DFT results

HfS2 (P-3m1) with N on 1.04% of the S sites (3.1×10²⁰ cm⁻³), bulk layered crystal, periodic array of neutral dopants, at the undoped r2SCAN+rVV10 lattice, no spin-orbit coupling by r²SCAN on r²SCAN+rVV10 geometries (remark: not checked against measurements) => shift of the valence band edge on doping (aligned at the host's cores) 0.010 eV, spectral weight kept by the valence band edge 97 %, share of the valence band edge on N 0.1 %, shift of the conduction band edge on doping (aligned at the host's cores) 0.026 eV, spectral weight kept by the conduction band edge 93 %, share of the conduction band edge on N 0.0 %
AbC BaC-stacked HfSSe on SnS2, with HfSSe ordered Se-Hf-S from the bottom, stacking notation starts at the bottom, capitals mark anions, common in-plane lattice imposed on the layers by r²SCAN+rVV10 (remark: not checked against measurements) => energy relative to AbC AcB stacking -7.53 meV per unit cell, interlayer spacing between the facing atomic planes 3.104 Å, electrostatic potential step (vacuum above minus below) 14.1 mV, interlayer shear mode of rigid layers 16.5 cm-1, interlayer breathing mode of rigid layers 30.7 cm-1, electron transfer from the lower layer to the upper -0.15 ×10¹² cm⁻²
surface reaction CH3I* → CH3* + I* over ZrSi2(021), Si-terminated, axes c < a < b by RPBE//rev-vdW-DF2 (remark: not checked against measurements) => reaction energy (each species adsorbed separately) -1.93 eV
Si (silicon), Pt at a substitutional site next to the Na interstitial, charge 0, spin 1/2, about C1 symmetry, nucleus: Si with 1 Pt at 2.32 Å and 3 Si at 2.33 to 2.38 Å, 2.32 Å from the atom with the most spin by DFT-HSE06 (remark: the ground state is unsure; the isotropic part lacks core polarization) => principal ²⁹Si hyperfine value (smallest in size) -43.1 MHz, principal ²⁹Si hyperfine value (middle in size) -45.2 MHz, principal ²⁹Si hyperfine value (largest in size) -79.8 MHz
rutile GeO2 (P42/mnm) doped with Sb on 2.08% of the Ge sites (7.5×10²⁰ cm⁻³), periodic neutral impurities, r2SCAN lattice of the undoped host, spin-orbit coupling neglected by DFT-r2SCAN (remark: not checked against measurements) => shift of the valence band edge on doping (aligned at the host's cores) -0.035 eV, spectral weight kept by the valence band edge 99 %, share of the valence band edge on Sb 0.0 %, shift of the conduction band edge on doping (aligned at the host's cores) -0.067 eV, spectral weight kept by the conduction band edge 99 %, share of the conduction band edge on Sb 3.0 %
N substituting for O together with added H near the amorphous SiO2/amorphous InGaZnO4 interface (structural model 2), 3.5 Å from interface 2 on the amorphous InGaZnO4 side by HISS (remark: one site in one model; includes a wider rearrangement of the stack; not checked against measurements) => binding energy (positive if bound) relative to a free H atom (Fermi level at mid-gap of amorphous InGaZnO4) 4.14 eV
Ru diffusion along the coincidence interface of Cu(111) with Ru(0001), matched at 13:12 surface cells, rotated by 16.1°, Ru strained by -2.7% and -2.7% by DFT-r2SCAN (remark: this method missed its lab check; an idealized interface) => migration barrier of the pair of substitutional Ru and a vacancy on Cu sites (along [-101]) 0.94 eV, migration barrier of the pair of substitutional Ru and a vacancy on Cu sites (along [1-21]) 0.94 eV
a-InGaZnO (In:Ga:Zn = 1:2:1), O atom (bonded to 1 In and 2 Ga; 3.69 Å from the defect) at an O vacancy (charge 0; the missing O was bonded to 1 In, 1 Ga and 1 Zn; nearest metals In at 1.3 Å, Ga at 1.7 Å, Zn at 3.2 Å, In at 3.4 Å and Zn at 3.5 Å) by DFT-r2SCAN (remark: not checked against measurements; a learned potential made the glass; includes a lasting rearrangement of the glass; with the core hole its sign may differ) => initial-state O 1s binding-energy shift (relative to its element's mean in the defect-free film) 0.14 eV, initial-state O 1s binding-energy shift (relative to the same atom without the defect) -0.14 eV